DFT results

With r²SCAN+rVV10 with HSE06 band edges, we obtain for Pm-3m K3AuO(110) on P-4m2 AlInAs2(100) [zincblende (110)] a valence band offset of the film with respect to the substrate of 0.629 eV and a conduction band offset of the film with respect to the substrate of 0.639 eV.
Calculations on a film of orthorhombic NaAlF4(010) on trigonal SiO2(10-10) with r²SCAN+rVV10 yield a shortest nearest-neighbor distance across the interface of 1.71 angstrom.
Calculations on a film of L12 HfIr3(111) on orthorhombic BeSiN2(100) with r²SCAN+rVV10 yield a shortest nearest-neighbor distance across the interface of 2.09 angstrom and an interface dipole potential step ΔV of 0.0851 eV.
With r²SCAN+rVV10, we obtain for Pnma NiGe(011) on Pmn21 Ag3PS4(110) a shortest nearest-neighbor distance across the interface of 2.33 angstrom and an interface dipole potential step ΔV of -0.112 eV.
With r²SCAN+rVV10, we obtain for P63/mmc V2AlC(0001) on P63/mmc LiO(11-20) (remark: this method failed a lab check: work of separation) a work of separation W_sep of 7.23 J m-2.
With r²SCAN+rVV10, we obtain for a film of cubic BaNbO3(100) on hexagonal CdS(10-10) a shortest nearest-neighbor distance across the interface of 2.40 angstrom and an interface dipole potential step ΔV of -2.27 eV.
Calculations on CdCl2 on Sb2Te3 with HSE06 with r²SCAN's spin-orbit shift yield a calculated E_g(bottom layer) of 0.718 eV and a calculated E_g(top layer) of 5.39 eV.
Calculations on I-42d CuGaS2(110) on Fm-3m ZrO2(110) with r²SCAN+rVV10 with HSE06 band edges yield a valence band offset of the film with respect to the substrate of 2.79 eV and a conduction band offset of the film with respect to the substrate of -0.0195 eV.
Calculations on a film of fcc Au(111) on β-K2SO4(100) with r²SCAN+rVV10 yield a shortest nearest-neighbor distance across the interface of 2.70 angstrom and an interface dipole potential step ΔV of 0.931 eV.
With an optimally tuned hybrid (PBE-based, with a spin-orbit correction), we obtain for monoclinic AlNbO4 a calculated optimally tuned hybrid-functional separation between the lowest direct gap and the fundamental gap of 0.24 eV.
With a dielectric-dependent hybrid + spin-orbit coupling, we obtain for the interface of Ba0.5Ca0.5HfO3 with CaSnO3 on KSbO3(001) (remark: this method failed a lab check: barrier for electrons) a conduction band offset of the second layer with respect to the first layer of -1.27 eV.
With r²SCAN+rVV10 with HSE06 band edges, we obtain for Cmc21 Si2N2O(110) on Fm-3m HfO2(110) a valence band offset of the film with respect to the substrate of 1.10 eV and a conduction band offset of the film with respect to the substrate of 2.32 eV.